Task: estimate the r2SCAN+U+rVV10 result for Br8 Cs1 Mn2 Sn1 (P-3).
Answer: mean Cs Bader volume 39.7 Å^3, mean Mn Bader volume 15.1 Å^3, mean Sn Bader volume 18.7 Å^3 and mean Br Bader volume 37.7 Å^3

Q: What does r2SCAN meta-GGA give for Ga2 Hf2 Ru1 (P4/mbm)?
A: The mean Hf Bader volume is 14.3 Å^3, the mean Ru Bader volume is 21.9 Å^3 and the mean Ga Bader volume is 17.2 Å^3.

Q: What does r2SCAN meta-GGA give for Mn3 Se6 Si2 (P-31c)?
A: The mean Mn Bader volume is 12.8 Å^3, the mean Si Bader volume is 10.6 Å^3 and the mean Se Bader volume is 31.3 Å^3.

Q: What does r2SCAN+rVV10 give for As1 Te2 (Pnma)?
A: The mean As Bader volume is 22.6 Å^3 and the mean Te Bader volume is 32.4 Å^3.

Task: estimate the r2SCAN meta-GGA result for Hf2Mn2Al (P4/mbm).
Answer: mean Hf Bader volume 16.0 Å^3, mean Mn Bader volume 18.8 Å^3 and mean Al Bader volume 17.4 Å^3

Q: What does r2SCAN+rVV10 give for Ba2 O1 Te1 (Cmcm)?
A: The mean Ba Bader volume is 29.0 Å^3, the mean O Bader volume is 20.1 Å^3 and the mean Te Bader volume is 54.5 Å^3.

Task: estimate the r2SCAN meta-GGA result for Al2 O9 Sr4 Tl1 (I4/mmm).
Answer: mean Tl Bader volume 17.6 Å^3, mean Sr Bader volume 15.4 Å^3, mean Al Bader volume 3.3 Å^3 and mean O Bader volume 13.9 Å^3

Q: What does r2SCAN meta-GGA give for Mn5Co4Ru (P4/mmm)?
A: The mean Mn Bader volume is 10.5 Å^3, the mean Co Bader volume is 12.5 Å^3 and the mean Ru Bader volume is 16.3 Å^3.

Q: What does r2SCAN meta-GGA give for La2 Ni1 Si1 (R3m)?
A: The mean La Bader volume is 35.4 Å^3, the mean Ni Bader volume is 19.5 Å^3 and the mean Si Bader volume is 22.5 Å^3.

Q: What does r2SCAN meta-GGA give for Ge2 La1 Ni4 (R-3m)?
A: The mean La Bader volume is 22.6 Å^3, the mean Ni Bader volume is 12.3 Å^3 and the mean Ge Bader volume is 18.0 Å^3.

Task: estimate the r2SCAN meta-GGA result for CaY2Au3In3 (Amm2).
Answer: mean Ca Bader volume 13.7 Å^3, mean Y Bader volume 16.2 Å^3, mean Au Bader volume 29.6 Å^3 and mean In Bader volume 24.0 Å^3

Task: estimate the r2SCAN meta-GGA result for Al6 Ni6 Sc1 (Immm).
Answer: mean Sc Bader volume 10.9 Å^3, mean Ni Bader volume 17.5 Å^3 and mean Al Bader volume 8.7 Å^3

Task: estimate the r2SCAN+rVV10 result for Bi1 Na1 Te3 Zn1 (P21/m).
Answer: mean Na Bader volume 11.0 Å^3, mean Bi Bader volume 25.9 Å^3, mean Zn Bader volume 16.1 Å^3 and mean Te Bader volume 45.4 Å^3

Task: estimate the r2SCAN meta-GGA result for LaNi2PtB (Imma).
Answer: mean La Bader volume 21.2 Å^3, mean Ni Bader volume 13.5 Å^3, mean Pt Bader volume 22.5 Å^3 and mean B Bader volume 7.7 Å^3

Q: What does r2SCAN meta-GGA give for Ge3 La1 N5 (P212121)?
A: The mean La Bader volume is 20.2 Å^3, the mean Ge Bader volume is 8.8 Å^3 and the mean N Bader volume is 14.9 Å^3.

Task: estimate the r2SCAN+rVV10 result for C17H18Br2N2O (C2/c).
Answer: mean C Bader volume 9.6 Å^3, mean H Bader volume 6.3 Å^3, mean O Bader volume 17.1 Å^3, mean N Bader volume 11.2 Å^3 and mean Br Bader volume 34.1 Å^3